Simulation summary

1. LaScNi2Sn2 [P-3m1], +2.25% shear strain between [11-20] and [0001]: HISS calculated VBM–CBM gap 0.00 eV
2. Sr<sub>2</sub>AuO<sub>2</sub>Br [#166]: HSE06 calculated direct gap E<sub>g</sub>,dir 3.850 eV
3. MgSe<sub>2</sub> [#58]: HSE06 calculated direct gap E<sub>g</sub>,dir 2.216 eV
4. MgPb<sub>2</sub>Sn<sub>2</sub>Se<sub>5</sub> [#44]: r2SCAN+rVV10+SOC mean atomic volume 26.5 Å3/atom
5. YCuSi [#189]: HSE06 density of states within about 0.2 eV of the Fermi energy 0.098 states/eV per atom
6. RbZnAs [P63/mmc], on the lattice of KZnAs: HSE06 average nearest-neighbor distance ⟨d<sub>NN</sub>⟩ 2.819 Å, average of the 12 shortest interatomic distances from the Rb site 3.562 Å
7. MgTiIrGa [#216]: PBEsol (remark: doubtful) relative permittivity ε<sub>r</sub> (electronic contribution, averaged over directions) 21.33, direction-averaged n(0) 4.619
8. In3GaS2Se4 [Cm]: r2SCAN static dielectric constant κ 7.9